{"compound": "CsCaAt₃", "space_group": "P6₃/mmc, no. 194", "system": "rubidium atom occupying a cesium lattice site, 1 of 6 replaced", "method": "PET-MAD-S 1.6 (machine-learned potential)", "energy of substitution [eV]": 0.3}
{"compound": "Rb2TeO2F4", "space_group": "C2/m", "system": "(110) surface, 15.6 Å film", "method": "r²SCAN", "surface energy γ [J/m²]": 0.2}
{"compound": "W2C", "space_group": "P-31m", "system": "Cr substituting for W, 1 in 18", "method": "PET-OMat-S (machine-learned potential)", "energy of substitution [eV]": -0.1}
{"compound": "CsB₃H₈", "space_group": "Cmcm, no. 63", "system": "carbon atom occupying a boron lattice site (5-fold site), 1 of 18 replaced", "method": "LDA", "net spin magnetisation per cell [Bohr magnetons]": 1, "maximum spin magnetic moment on a single atom [Bohr magnetons]": 0.490}
{"compound": "Mg₆ZnAl", "space_group": "C2/m, no. 12", "system": "neutral antisite magnesium on the aluminum sublattice, pure-element reservoirs, 32-atom supercell", "method": "r²SCAN", "E_f [eV]": 0.1}
{"compound": "BaIrNiCu", "space_group": "R3m, no. 160", "method": "HSE06", "remark": "doubtful: it includes the strain energy of another functional's geometry", "ΔH_f [eV/atom]": -0.1}
{"compound": "Rh₄PtAl₅(110) surface", "space_group": "P4/mmm, no. 123", "system": "t_film = 8.3 Å", "method": "r²SCAN", "surface energy γ [J/m²]": 1.9}
{"compound": "HfZr₄Zn₃", "space_group": "P4/mmm, no. 123", "system": "niobium atom occupying a zirconium lattice site (next to 4 Hf, 4 Zn and 4 Zr), 1 of 16 replaced", "method": "HSE06", "remark": "doubtful: it includes the strain energy of another functional's geometry", "energy of substitution [eV]": 0.6}